Computed values

Compound; Space group; Method; Remark; Result
hexagonal Gd3Mg3Hg2Zn; P-62m; r2SCAN meta-GGA; -; "nearest neighbours (Mg–Zn) 2.80 Å; nearest neighbours (Mg–Hg) 3.03 Å; nearest neighbours (Gd–Hg) 3.14 Å"
La2AgAl4Si3; P-4m2; r2SCAN meta-GGA; -; "plasma frequency 3.92 eV; rms Fermi velocity 5.69 ×10⁵ m/s; resistivity times mean free path 19.3 ×10⁻¹⁶ Ω m²; lowest plasma frequency 3.66 eV; highest plasma frequency 4.39 eV; resistivity times mean free path along best axis 15.3 ×10⁻¹⁶ Ω m²"
monoclinic Co(H2SeO3)2Cl2·2H2O; P2_1/c; HSE06 hybrid DFT; -; calculated least direct gap 4.70 eV
AcMgAgP2; P3m1; HSE06 hybrid DFT; -; calculated band gap 1.4 eV
rhombohedral SrGa2Sb2O7; R32; r2SCAN meta-GGA; -; "electrons per atom (filled shells, Sb 5p) 1.6; band centre from the valence band top (filled shells, Sb 5p) -3.02 eV; electrons per atom (filled shells, O 2p) 5.0; band centre from the valence band top (filled shells, O 2p) -2.46 eV"
ErAgTe2; P-421m; r2SCAN+rVV10; -; distance to the next valence band 0.16 eV
triclinic C9H15BN8; P-1; r2SCAN+rVV10; -; "shear modulus 4.8 GPa; Young's modulus 12.9 GPa; Poisson ratio 0.33; density 1.34 g/cm³; hydrostatic bulk modulus 12.7 GPa; universal anisotropy index 4.3"
Ca3NpO6; R-3; r2SCAN shifted to the HSE06 gap; -; "refractive index at long wavelengths 1.87; electronic permittivity 3.51; refractive index at 589 nm 1.91; birefringence at long wavelengths 0.019; birefringence at 589 nm 0.020; Abbe number 37"
orthorhombic Ca8Al2Bi; Immm; r2SCAN meta-GGA; -; volume 32 Å³ per atom
trigonal Y3ScAl8; P3m1; r2SCAN meta-GGA; -; "plasma frequency 3.82 eV; rms Fermi velocity 4.43 ×10⁵ m/s; resistivity times mean free path 16.4 ×10⁻¹⁶ Ω m²; lowest plasma frequency 3.71 eV; highest plasma frequency 4.04 eV; resistivity times mean free path along best axis 16.0 ×10⁻¹⁶ Ω m²"
tetragonal BaMgCoGa2; P4/mmm; r2SCAN meta-GGA; -; volume 22 Å³ per atom
tetragonal Nb4Co4Si7; I4/mmm; r2SCAN meta-GGA; -; energy of formation -0.6 eV per atom
rhombohedral V2Ni3Si; R-3m; r2SCAN meta-GGA; metallic, and in good metals electrons carry most of the heat; "bulk over shear modulus 1.55; longitudinal sound speed 7.16 km/s; transverse sound speed 4.22 km/s; mean sound speed 4.67 km/s; Debye temperature 612 K; minimum lattice thermal conductivity 1.7 W/(m K)"
NiSbO4; I41md; r2SCAN+U; -; "magnetisation 0.18 T; spin polarisation at Fermi level 100 %"
LuAsO4; I41/amd; r2SCAN meta-GGA; -; "electrons per atom (filled shells, As 4p) 1.2; band centre from the valence band top (filled shells, As 4p) -4.48 eV; electrons per atom (filled shells, O 2p) 4.9; band centre from the valence band top (filled shells, O 2p) -2.08 eV"
tetragonal Na3NpF8; I4/mmm; r2SCAN+U; -; "mean Bader basin volume (Na) 8.0 Å³; mean Bader basin volume (Np) 14.1 Å³; mean Bader basin volume (F) 14.6 Å³"